Formula, Symmetry, Functional, Log moment slope with log volume, Hydrostatic bulk modulus [GPa]
Y3ZnAl, Cmcm, r²SCAN, -0.33, 57.9
CaY3Mg4, P4/mmm, r²SCAN, -0.19, 39.6
Ni4In, I4/m, r²SCAN, 2.81, 168
Ni2RuZnN, P4/mmm, r²SCAN, 4.58, 229